| crystal | symmetry | method | volume [A^3/atom] |
|---|---|---|---|
| Ag$_2$Pd$_3$Sn$_2$ | R3m | PET-OMAD-S (machine-learned potential) | 17.9 |
| Cr$_2$MoVN$_4$ | P3m1 | MACE-MPA-0 (machine-learned potential) | 9.0 |